First-principles data

* ordered MoS<sub>1.5</sub>Se<sub>0.5</sub>, sheet, +0.5% biaxial strain in its plane: DFT (PBEsol) strain-induced change in total energy 0.622 meV/atom, mean in-plane stress (σ<sub>xx</sub> + σ<sub>yy</sub>)/2 (negative in compression) 0.814 N/m
* Ga3P2As in P-4m2, +1.5% uniaxial strain along [100]: DFT (PBEsol) strain-induced change in total energy 1.772 meV/atom, uniaxial stress (tension positive) 1.876 GPa
* monoclinic C1 N4 Zr5 in C2/m, +2% biaxial strain in the (001) plane: MACE-MPA-0 (machine-learned potential) strain-induced change in total energy 15.00 meV/atom, avg. in-plane stress (+ = tension) 9.380 GPa
* tetragonal Cr1 N1 in I4/mmm, -4.5% biaxial strain in the (001) plane, other dimensions held: CHGNet 0.3.0 (machine-learned potential) strain-induced change in total energy 49.38 meV/atom, avg. in-plane stress (+ = tension) -24.05 GPa
* orthorhombic Co1 Ni1 Si2 in Pmm2, +1.5% shear strain between [001] and [010]: PET-OMat-S (machine-learned potential) strain-induced change in total energy 1.010 meV/atom, σ<sub>shear</sub> 1.897 GPa
* HfZrMo2Si2 in Pmc21, +1.6% biaxial strain in the (001) plane, other dimensions held: PET-OMat-S (machine-learned potential) strain-induced change in total energy 10.54 meV/atom, avg. in-plane stress (+ = tension) 6.090 GPa
* Hf2ZrSiO8 in I-4m2, +0.75% biaxial strain in the (001) plane: DFT (PBEsol) strain-induced change in total energy 1.372 meV/atom, avg. in-plane stress (+ = tension) 2.639 GPa
* orthorhombic Al2 B2 Mn1 V1 in Amm2, +2% biaxial strain in the (001) plane, other dimensions held: DFT (PBEsol) (remark: doubtful) strain-induced change in total energy 10.17 meV/atom
* marcasite-type FeP2 in Pnnm, +4.5% biaxial strain in the (001) plane: DFT (r2SCAN) strain-induced change in total energy 70.82 meV/atom, avg. in-plane stress (+ = tension) 18.33 GPa
* tetragonal Pb1 Se4 Sn1 Zn1 in I-4, -2% uniaxial strain along [001]: DFT (r2SCAN) strain-induced change in total energy 0.945 meV/atom, uniaxial stress (tension positive) -0.469 GPa
* CuPt-ordered In<sub>0.5</sub>Ga<sub>0.5</sub>As, +4.5% biaxial strain in the (0001) plane, other dimensions held: DFT (PBE) strain-induced change in total energy 38.93 meV/atom, avg. in-plane stress (+ = tension) 4.605 GPa
* L12 Pt3Ag in Pm-3m, +1.5% biaxial strain in the (110) plane: EAM (force field) strain-induced change in total energy 6.489 meV/atom, avg. in-plane stress (+ = tension) 4.459 GPa
* orthorhombic Al9 Ta2 Ti1 in Fmmm, +0.5% biaxial strain in the (001) plane: PET-OMat-S (machine-learned potential) strain-induced change in total energy 0.727 meV/atom, avg. in-plane stress (+ = tension) 1.439 GPa
* tetragonal Ba2 O9 Pb1 Sn3 in P4/mmm, +2.4% shear strain between [100] and [001]: DFT (PBE) strain-induced change in total energy 2.162 meV/atom, σ<sub>shear</sub> 1.996 GPa
* CuAu-ordered GaSb<sub>0.5</sub>As<sub>0.5</sub> in P-4m2, -0.5% biaxial strain in the (001) plane: PET-OMat-S (machine-learned potential) strain-induced change in total energy 0.370 meV/atom, avg. in-plane stress (+ = tension) -0.442 GPa
* GeSi2C2Sn in Imm2, -0.5% uniaxial strain along [010]: MACE-MPA-0 (machine-learned potential) strain-induced change in total energy 0.112 meV/atom, uniaxial stress (tension positive) -0.500 GPa
* CSi3 in P3m1, +1.2% uniaxial strain along [0001]: Tersoff (force field) strain-induced change in total energy 1.781 meV/atom, uniaxial stress (tension positive) 3.307 GPa
* Ga1 S1, sheet, +2.4% biaxial strain in its plane: RPBE strain-induced change in total energy 8.430 meV/atom, mean in-plane stress (σ<sub>xx</sub> + σ<sub>yy</sub>)/2 (negative in compression) 1.964 N/m
* beta-Sn in I4<sub>1</sub>/amd, +1% biaxial strain in the (001) plane: GFN1-xTB (tight binding) strain-induced change in total energy 3.454 meV/atom, avg. in-plane stress (+ = tension) 2.512 GPa
* tetragonal O9 Pb3 Ru2 Sn1 in P4/mmm, +3% biaxial strain in the (001) plane: PET-OMat-S (machine-learned potential) strain-induced change in total energy 15.92 meV/atom, avg. in-plane stress (+ = tension) 6.142 GPa
* monoclinic Bi3 Li1 Se6 Tl2 in C2/m, -0.75% biaxial strain in the (010) plane: DFT (PBE) strain-induced change in total energy 0.748 meV/atom, avg. in-plane stress (+ = tension) -0.510 GPa
* hexagonal Ge1 Pt3 Si2 Ti3 in P-62m, +1% biaxial strain in the (0001) plane: DFT (PBEsol) strain-induced change in total energy 2.606 meV/atom, avg. in-plane stress (+ = tension) 2.970 GPa
* trigonal ordered HfS<sub>0.5</sub>Se<sub>1.5</sub> in P3m1, -1% biaxial strain in the (0001) plane: optB88-vdW strain-induced change in total energy 2.297 meV/atom, avg. in-plane stress (+ = tension) -1.510 GPa
* BaCaTi2O6 in P4/mmm, +2.25% shear strain between [110] and [001]: CHGNet 0.3.0 (machine-learned potential) strain-induced change in total energy 1.176 meV/atom, σ<sub>shear</sub> 1.551 GPa
* Ga4PAs2Sb in R3m, +2% biaxial strain in the (0001) plane: DFT (PBEsol) strain-induced change in total energy 7.983 meV/atom, avg. in-plane stress (+ = tension) 2.742 GPa
* ilmenite CdSnO<sub>3</sub> in R-3, +2.4% uniaxial strain along [0001], other dimensions held: PET-OMAD-S+D3(BJ) (machine-learned potential) strain-induced change in total energy 3.654 meV/atom, uniaxial stress (tension positive) 3.804 GPa
* trigonal Ir2 Si2 Zn1 in P-3m1, +1.5% biaxial strain in the (0001) plane, other dimensions held: PET-MAD-S 1.6 (machine-learned potential) strain-induced change in total energy 8.437 meV/atom, avg. in-plane stress (+ = tension) 5.921 GPa
* Hf1 S5 Se1 Sn2, sheet, +1.5% biaxial strain in its plane: MACE-MPA-0 (machine-learned potential) strain-induced change in total energy 4.629 meV/atom, mean in-plane stress (σ<sub>xx</sub> + σ<sub>yy</sub>)/2 (negative in compression) 1.180 N/m
* monoclinic ordered Sn<sub>0.5</sub>Si<sub>0.5</sub>O<sub>2</sub> in C2, -1.5% uniaxial strain along [010]: MACE-MPA-0 (machine-learned potential) strain-induced change in total energy 0.511 meV/atom, uniaxial stress (tension positive) -0.569 GPa
* WMoRuO9 in P4mm, +2% biaxial strain in the (110) plane: PET-OMat-S (machine-learned potential) strain-induced change in total energy 6.853 meV/atom, avg. in-plane stress (+ = tension) 3.938 GPa
* orthorhombic Hf2 O8 Ti1 Zr1 in Cmm2, -3% uniaxial strain along [100]: PET-MAD-S 1.6 (machine-learned potential) strain-induced change in total energy 13.80 meV/atom, uniaxial stress (tension positive) -12.45 GPa
* delafossite LuAgO<sub>2</sub> in R-3m, +1.5% uniaxial strain along [11-20], other dimensions held: PET-OMat-S (machine-learned potential) strain-induced change in total energy 1.999 meV/atom, uniaxial stress (tension positive) 2.721 GPa